crystal & system & functional & remark & result \\
\hline
amorphous Ta60Si15N25 & melt-quenched, atoms at rest & LDA + Kubo-Greenwood on PBEsol geometries & the same calculation in r2SCAN missed its lab check on glasses; a learned potential made the glass & residual resistivity 187 μΩ cm \\
one Ni atom on free-standing pristine monolayer 1T-HfS2 & - & rev-vdW-DF2 on r2SCAN+rVV10 geometries & the same calculation in r2SCAN+rVV10 missed its lab check & binding energy (at its deepest site, against the free atom, positive if bound) 4.44 eV; energy relative to the free atom (at the transition state for passing through) -2.06 eV \\
sinoite (Si$_2$N$_2$O) & point defect P$_{Si}$, charge 0, spin 1/2, about C1 symmetry, nucleus: Si with 1 O at 1.65 Å and 3 N at 1.72 to 1.73 Å, 3.02 Å from the atom with the most spin & PBEsol on HSE06 geometries & this charge is never the stable one & net spin on the atom (in its Voronoi cell) 0.007 electrons \\
SiH$_2$Cl* → SiHCl* + H* on Mo(111) & - & harmonic transition-state theory on optB88-vdW//rev-vdW-DF2 & the same calculation in rev-vdW-DF2 missed its lab check on barriers; only an estimate, as no saddle converged; a reactant or product has no intact minimum; further bonds break past the saddle & log10 of the forward rate constant in s⁻¹ (200 °C) 11.2; log10 of the forward rate constant in s⁻¹ (300 °C) 11.6; log10 of the forward rate constant in s⁻¹ (400 °C) 11.9 \\
gas-phase dissociative electron attachment e⁻ + nPrCHO → CH3CH2CHCHO⁻ + H & parent molecule: butanal & CCSD(T)//ωB97X-D3(BJ) & not checked against measurements & thermochemical threshold energy at 0 K 2.16 eV \\
unimolecular gas-phase decomposition of SnO(OH)$_2$ to SnO(OH) + OH & - & B2GP-PLYP-D3(BJ)//ωB97X-D3(BJ) & not checked against measurements & bond dissociation energy at 0 K 3.02 eV \\
Cu$_2$O(100) model of the Cu native oxide, with 5.6 bridging OH sites per nm² & MoCl5 adsorbed on a full inhibitor layer of butylphosphonic acid (bound by BuPO3H2 + OH* → PC4H10O3* + H2O; 5.6 per nm²), lateral cell area: 1.43 nm² & transition-state theory on HSE06-D3(BJ)//r2SCAN+rVV10 & not checked against measurements; its electronic state is in doubt; the adsorbed precursor is ionized, so this holds only at about one per cell; with estimated vibrations & log10 of the rate constant of molecular desorption in s⁻¹ (250 °C) 12.4 \\
gaseous WBr2 & name: tungsten dibromide & ωB97X-D3(BJ) & - & zero-point energy 0.036 eV \\